First-principles data

Within r²SCAN+rVV10, the reaction Si-H + HCl → Si-Cl + H2 of one molecule with one Si-H bond in Si-rich a-SiN:H with 13 at.% H (Si52N56H16 model) (at one 1.48 Å bond picked as typical, with the attacked Si bonded to 1 H and 3 N, and the leaving H to 1 Si, at the transition state) (remark: the glass is a bond-switching model) is found to have a partial charge of the attacked silicon from Bader analysis of 3.01 e, an AIM charge on the departing hydrogen atom of -0.30 e, a Bader charge of the molecule-derived Cl of -0.65 e and a partial charge (Bader) on the transferred H of 0.17 e. The reaction Si-N + HCl → Si-Cl + H-N of one molecule with one Si-N bond in amorphous Si4O5N2 (at one 1.75 Å bond picked for a low transition state, with the attacked Si bonded to 2 O and 2 N, and the leaving N to 3 Si at angles of 115° and 129° to the bond, before the molecule comes) was studied in r²SCAN+rVV10 (remark: a learned potential made the glass), where its partial charge of the attacked silicon from Bader analysis equals 3.17 e and its AIM charge on the departing nitrogen atom equals -2.30 e. Within r²SCAN+rVV10, the reaction Si-O + HBr → Si-Br + H-O of one molecule with one Si-O bond in amorphous organosilicate dielectric (SiCOH) averaging 0.33 methyl groups per silicon atom (simulated as Si30C10O55H30) (transition structure for one 1.63 Å bond taken as typical, between an attacked Si with 3 O and 1 C nearest neighbours and a leaving O with 2 Si at 144° to the bond) (remark: the glass is a bond-switching model; the attacked bond doesn't fully break; a higher saddle may lie on the way) is found to have a partial charge of the attacked silicon from Bader analysis of 3.03 e, an AIM charge on the departing oxygen atom of -1.53 e, a Bader charge of the molecule-derived Br of -0.71 e and a partial charge (Bader) on the transferred H of 0.67 e. The reaction Si-O + H2S → Si-SH + H-O of one molecule with one Si-O bond in porous carbon-doped oxide (SiCOH) with a methyl-to-silicon ratio of 2:3 (Si27C18O45H54 supercell) (one site picked for a low TS, d(Si–O) = 1.61 Å, CN(attacked Si) = 4 O, CN(leaving O) = 2 Si, θ(Si–O–Si) = 146°, pre-reactive complex) was studied in r²SCAN+rVV10 (remark: the glass is a bond-switching model), where its partial charge of the attacked silicon from Bader analysis equals 3.27 e, its AIM charge on the departing oxygen atom equals -1.65 e, its Bader charge of the molecule-derived S equals 0.03 e and its partial charge (Bader) on the transferred H equals 0.02 e.